We ran r2SCAN+rVV10 on triclinic KScGe$_2$Cl$_8$ (P$\bar{1}$, No. 2) and found that its hole mass (at 16° from [110]) is 1.1 m_e, its hole mass (at 20° from [011]) is 4.1 m_e and its hole mass (at 28° from a) is 8.1 m_e.

We ran r2SCAN+U on triclinic CuHg$_2$NiF$_8$ (P$\bar{1}$, No. 2) and found that its hole mass (at 14° from the normal to the ab plane) is 5.3 m_e, its hole mass (at 5° from [1−10]) is 8.1 m_e and its hole mass (at 14° from [110]) is 20 m_e.

When Rb3NaU3Se8 (C2/m) is calculated with r2SCAN+rVV10, the hole mass (along b) is 6.2 m_e and the hole mass (along a) is 8.8 m_e.

When trigonal Li$_2$ZrN$_2$ (P$\bar{3}$m1, No. 164) is calculated with DFT-r2SCAN, the hole mass (in the ab plane) is 0.44 m_e and the hole mass (along c) is 3.1 m_e.

When tetragonal C$_{12}$H$_{20}$S$_6$ (I4$_1$/a, No. 88) is calculated with r2SCAN+rVV10, the hole mass (in the ab plane) is 5.4 m_e and the hole mass (along c) is 2.9 m_e.

We ran r2SCAN+U on 2H-BaNiO3 (P63/mmc) and found that its hole mass (in the ab plane) is 3.5 m_e and its hole mass (along c) is 3.8 m_e.

When tetragonal SmGdO$_2$Cl$_2$ (P4mm, No. 99) is calculated with DFT-r2SCAN, the hole mass (in the ab plane) is 1.6 m_e and the hole mass (along c) is 5.7 m_e.

When monoclinic K$_3$Cu$_3$Nb$_2$S$_8$ (C2/c, No. 15) is calculated with r2SCAN+rVV10, the hole mass (along b) is 1.0 m_e, the hole mass (at 7° from the normal to the bc plane) is 21 m_e and the hole mass (at 7° from c) is 41 m_e.